Simulation summary

the reaction Ni(CH2CHCH2)Cp(g) + 3 AlH3(N(CH3)3)(g) → NiAl3(s) + 3/2 CpH(g) + 3 N(CH3)3(g) + 4 H2(g) + 1/2 CH4(g) was studied in ωB97M-V with measured sublimation enthalpies and rev-vdW-DF2's formation energy of the solid (remark: this method missed its lab check), where its reaction enthalpy at 298 K equals -2.57 eV.
Within ωB97M-V//ωB97X-D3(BJ), gaseous Ta(vinyl)Cl4 (name: tetrachloro(vinyl)tantalum) (remark: not checked against measurements) is found to have a vertical ionization energy of 10.37 eV, an adiabatic ionization energy (the cation is rearranged) of 8.83 eV, a vertical electron affinity of 2.10 eV, an adiabatic electron affinity of 2.41 eV and an anion vertical detachment energy of 2.65 eV.
An O atom (bonded to 4 Zn; 2.13 Å from the defect) at an O vacancy holding one H (charge -1; as H on metal; the missing O was bonded to 4 Zn; nearest metals Zn at 1.6 Å, Zn at 1.8 Å, Zn at 1.9 Å, Zn at 2.1 Å and Zn at 2.9 Å) in gallium zinc oxide (amorphous, 1 Ga per 2 Zn) was studied in r2SCAN meta-GGA (remark: not checked against measurements; a learned potential made the glass; it may ionize in a larger cell; metals trap two of the electrons, and in HSE06 such forms are almost never as stable as charge +1; without the cell's charged background, about 0.2 eV higher per unit of positive charge; with the core hole its sign may differ), where its initial-state O 1s binding-energy shift (relative to its element's mean in the defect-free film) equals -0.25 eV and its initial-state O 1s binding-energy shift (relative to the same atom without the defect) equals -0.29 eV.
the gas-phase dissociative electron attachment e⁻ + HfCp2Br2 → HfCp2Br⁻ + Br was studied in r2SCAN-D4//ωB97X-D3(BJ) (remark: not checked against measurements), where its thermochemical threshold energy at 0 K equals 3.42 eV.
The band of the Ge-H stretch of GeH bonded to three Si (one mode per cell) at the reacting site after the step AsH3(g) → AsH2* + H* (at neighbouring atoms of two dimers in one row (bare Ge and bare Ge)) on clean Si(001)-(2×1) surface (2.4 nm² per periodic cell) was studied in rev-vdW-DF2 (remark: the product may have lower forms), where its harmonic wavenumber equals 1996 cm-1.
Within r2SCAN+rVV10, the ligand transfer O* + SO2Cl2 → O-SO2Cl* + Cl*, which hands Cl to a top Al atom (originally bonded to 3 O) on a-Al2O3 surface, no adsorbates (1.11 nm² slab cell) (remark: one patch of a glass that a learned potential made) is found to have a Bader charge of the reacting O atom at the transition state of -1.59 e, a Bader charge of the reacting Al atom at the transition state of 2.55 e, a Bader charge of the reacting S atom at the transition state of 2.93 e and a Bader charge of the reacting Cl atom at the transition state of -0.30 e.
Bis(cyclopentadienyl)ruthenium adsorbed on a full inhibitor layer of aniline (bound by aniline → C6H6N* + ½ H2; 4.5 per nm²) on clean TiN(100) surface (in-plane cell area 1.78 nm²) was studied in transition-state theory on optB88-vdW//r2SCAN+rVV10 (remark: not checked against measurements; its electronic state is in doubt; with estimated vibrations), where its Arrhenius activation energy of molecular desorption (250 °C) equals 0.55 eV, its log10 of the rate constant of molecular desorption in s⁻¹ (150 °C) equals 9.7, its log10 of the rate constant of molecular desorption in s⁻¹ (250 °C) equals 11.0 and its log10 of the rate constant of molecular desorption in s⁻¹ (350 °C) equals 11.9.
the gas-phase bond fission of GeF3I yielding GeF2I + F was studied in PBE0-D3(BJ)//ωB97X-D3(BJ) (remark: not checked against measurements), where its bond dissociation energy at 0 K equals 4.91 eV.
Within r2SCAN+rVV10, the reaction Si-H + HBr → Si-Br + H2 of one molecule with one Si-H bond in hydrogenated amorphous silicon carbonitride (SiCN:H) with 39% H (modelled as Si36N22C28H54) (at one 1.5 Å bond picked for a low transition state, with the attacked Si bonded to 1 H, 2 N and 1 C, and the leaving H to 1 Si, with the molecule beside it, before it reacts) (remark: the glass is a bond-switching model) is found to have a distance from the attacked Si to the leaving H of 1.53 Å, a distance from the attacked Si to the molecule's Br of 4.18 Å, a distance from the molecule's Br to the transferred H of 1.47 Å and a distance from the leaving H to the transferred H of 1.46 Å.
Within r2SCAN+rVV10, a free-standing h-BN monolayer with one B vacancy and one Br atom on its surface (position: landing site) is found to have a size of the largest atomic moment that opposes the main one (in its PAW sphere) of 0.60 μB and a size of the largest atomic moment (in its PAW sphere) of 0.60 μB.
Within r2SCAN on r2SCAN+rVV10 geometries, a free-standing (001) film of 6 cation layers cut from polar orthorhombic (Pca21) ZrO2 (polar axis c, with 2 × (O replaced by 2 F) on each face per 27 Å² cell, faces named by its polarization as cut) (remark: not checked against measurements; the film left that phase as it relaxed, and what it became depends on the search; rough, as the bare film leaves this phase) is found to have an energy change from the bare film (per O replaced by 2 F, taking up HF and giving off H2O, negative if favorable) of -2.650 eV.
Within ωB97M-V/SMD//B3LYP-D4, the aqueous cleavage of the Si-O bond of Si(CH3)(OH)2-OSiH3 (a cluster model of a low-k organosilicate) by water (helped by NH3) (3 further explicit waters, etchant at 1 mol/L, associative path) (remark: this method missed its lab check) is found to have an electronic energy of the reactant complex relative to the separated reactants of -43.8 kJ/mol, an electronic energy of the first transition state relative to the separated reactants (Si-O forms and H transfer) of -3.0 kJ/mol, an electronic energy of the intermediate relative to the separated reactants (adduct) of -19.0 kJ/mol, an electronic energy of the second transition state relative to the separated reactants (Si-O breaks) of -4.9 kJ/mol and an electronic energy of the product complex relative to the separated reactants of -41.5 kJ/mol.
Within transition-state theory on r2SCAN+rVV10, a single Ru adatom on two layers of pseudomorphic Au on Ru(0001) (remark: not checked against measurements; the adatom is metastable, as it's lower once it enters or rearranges the surface; the added element's arrangement is assumed) is found to have a rate per path of hopping in the easiest direction (25 °C) of 2.1e+07 s⁻¹, a rate per path of hopping in the easiest direction (100 °C) of 2.2e+08 s⁻¹, a rate per path of hopping in the easiest direction (250 °C) of 3.1e+09 s⁻¹ and a rate per path of hopping in the easiest direction (400 °C) of 1.3e+10 s⁻¹.
one Zn adatom on free-standing monolayer 1H-MoS2 with a 21.8° pentagon/heptagon tilt grain boundary (S-S bonded) (at its most stable site) was studied in r2SCAN+rVV10, where its distance from the sheet's mid-plane equals 0.98 Å, its Bader charge of Zn equals 0.58 e, its Hirshfeld moment of Zn equals 0.00 μB, its net spin moment equals 0 μB, its shortest Zn-S distance equals 2.23 Å and its shortest Zn-Mo distance equals 2.62 Å.
Within a mean-field microkinetic model on optB88-vdW//rev-vdW-DF2 (worse than guessing on published processes), thermal ALD of NiAl on Al/Ni-terminated NiAl(110) from Ni(tmeda)Cl2, then AlI3, then H2 (doses: 10 Pa for 2 s then 100 Pa for 10 s then 100 Pa for 10 s, with 5 s purges, tmeda: tetramethylethylenediamine) (remark: this model missed its lab check; the model has no sink for the precursor's carbon, so any that stays limits growth; no growth of NiAl; that may be false, as this functional puts deposition too far uphill; not yet steady) is found to have a net Al growth per cycle (100 °C) of 0.00 atoms/nm² and a net Ni growth per cycle (100 °C) of 0.0078 atoms/nm².
Within PBEsol ΔSCF on r2SCAN+rVV10 geometries, a surface Hf atom (bonded to 6 O, and to O of the adsorbate; 1.9 Å below the adsorbate-free surface's top heavy atom; one of 2 alike) beside the adsorbed product of the step Mo(CO)6 → Mo(CO)5* + CO on hydroxylated (-111) face of monoclinic-phase HfO2 bearing 2.3 terminal and 2.3 bridging OH groups per square nanometer (surface concentration Γ = 0.76 nm⁻²) (remark: its lab check passed, but had no case like this; the product may have lower forms; less sure for a transition metal in a compound) is found to have a core-level Hf 4f7/2 binding-energy shift (relative to the substrate's own line) of 0.16 eV.
Within ωB97M-V//ωB97X-D3(BJ), the gas-phase dissociation CBr3⁻ → CBr2⁻ + Br (remark: not checked against measurements) is found to have a dissociation energy at 0 K of 2.64 eV.
the gas-phase ion-pair formation e⁻ + Ir(Me-amd) → Ir⁻ + Me-amd⁺ (rearranged) + e⁻ (Me-amd: N,N'-dimethylacetamidinato) was studied in PBE0-D3(BJ)//ωB97X-D3(BJ) (remark: not checked against measurements), where its thermochemical threshold energy at 0 K equals 9.71 eV.
Within PBE0-D3(BJ)//ωB97X-D3(BJ), the gas-phase protolysis RhCl(CO)2 + HCOOH → Rh(HCOO)(CO)2 + HCl (remark: the same calculation in ωB97M-V missed its lab check on transition metals' reaction enthalpies) is found to have a reaction enthalpy at 298 K of -24.3 kJ/mol.
Within ωB97M-V/SMD//B3LYP-D4, the second transition state in the aqueous cleavage of the Si-Si bond of SiH(SiH3)2-SiH3 (a cluster model of silicon) by HF2⁻ with NH4⁺ (3 further explicit waters, etchant at 1 mol/L, its parts already together, associative path; at this point: Si-Si breaks and 2 H transfers) is found to have a Si-Si Wiberg bond order (bond to the leaving group) of 0.09, an intrinsic atomic orbital charge on the central Si of 0.69 e and an intrinsic atomic orbital charge on the leaving Si of -0.10 e.
the (111) intrinsic stacking fault in a zinc-blende Al0.5In0.5As random alloy (before any segregation) was studied in PBEsol on r2SCAN geometries (remark: the same calculation in r2SCAN missed its lab check), where its fault energy equals 22.4 mJ/m².
5-atom Ti cluster on a free-standing MoS2 monolayer with 1/16 of the top-layer S atoms removed (not reacted with the substrate) was studied in r2SCAN+rVV10 (remark: this method missed its lab check; rests on an intact structure that is metastable against reacting with the surface; the flat form isn't level), where its energy of the heaped or upright form less the flat-lying form equals 0.58 eV.
Within ωB97X-D3(BJ), gaseous MoF2Cl⁺ (triplet, cation of: chlorodifluoromolybdenum) is found to have a harmonic wavenumber (mode 1 of 6 in ascending order) of 66 cm-1, a harmonic wavenumber (mode 2 of 6 in ascending order) of 120 cm-1, a harmonic wavenumber (mode 3 of 6 in ascending order) of 197 cm-1, a harmonic wavenumber (mode 4 of 6 in ascending order) of 512 cm-1, a harmonic wavenumber (mode 5 of 6 in ascending order) of 790 cm-1 and a harmonic wavenumber (mode 6 of 6 in ascending order) of 809 cm-1.
the gas-phase dissociation CCl2BrI → CCl2I + Br was studied in B2GP-PLYP-D3(BJ)//ωB97X-D3(BJ) (remark: not checked against measurements), where its bond dissociation energy at 0 K equals 2.19 eV.